| Formula | Space group | System | Method | Remark | Result |
|---|---|---|---|---|---|
| AgAuS | P21/m, #11 | - | HSE06+D3(BJ) | - | computed maximum gap around the Fermi energy 1.277 eV; computed energy gap between occupied and unoccupied states 1.277 eV |
| MnFe2Al | I4/mmm, #139 | Mg substitutional on Mn (Mg_Mn), 1 in 8 | PBEsol | doubtful: the moment doesn't fit the electron count, so bands are partly filled on this k-mesh | net spin magnetization integrated over the cell 0.617 Bohr magnetons; largest atomic spin magnetic moment 2.174 Bohr magnetons |
| HfAs | Cmcm, #63 | (001) facet, 10.9 Å film | HSE06 | doubtful: it includes the strain energy of another functional's geometry | E_surf 1.90 J/m^2 |
| B2S2O9 | C2, #5 | atomically thin sheet, 2 layers | r²SCAN+D3(BJ) | - | energy of cleavage 0.22 J/m^2 |
| SrRh2B2N | I4/mmm, #139 | Ca substitutional on Sr (Ca_Sr), 1 in 5 | r²SCAN+D3(BJ)-ATM | - | average DOS within approximately ±0.4 eV of the Fermi level 0.252 states/eV per atom |
| Zr3Ti2N5 | C2/m, #12 | W substitutional on Zr (W_Zr) (site 1 of 2), 1 in 15 | r2SCAN | - | average DOS within approximately ±0.4 eV of the Fermi level 0.377 states/eV per atom |
| MgZr4Zn | P4/mmm, #123 | - | SevenNet-l3i5 (machine-learned potential) | - | bulk elastic modulus 77 GPa |
| CaAg2Ga | R-3m, #166 | - | HISS | - | computed energy gap 0.00 eV |